{"formula": "Ti3C2As", "sg": "P63/mmc", "case": "(0001) surface", "xc": "r²SCAN", "surface energy [J/m2]": 1.50}
{"formula": "(1 0 0) YSb3S6 surface", "sg": "P2_1/m", "xc": "r²SCAN+rVV10", "surface energy [J/m2]": 0.30}
{"formula": "(3 1 1) AgIr2S4 surface", "sg": "Fd-3m", "xc": "r²SCAN", "surface energy [J/m2]": 0.88}
{"formula": "(11-22) hexagonal TaSi2 surface", "xc": "r²SCAN", "surface energy [J/m2]": 2.29}